{"compound": "Pb2ZrTiO6", "space_group": "I4mm", "method": "HSE06", "remark": "doubtful: it includes the strain energy of another functional's geometry", "mixing energy relative to PbTiO3 and PbZrO3 in the P4mm structure [meV/atom]": 11.43}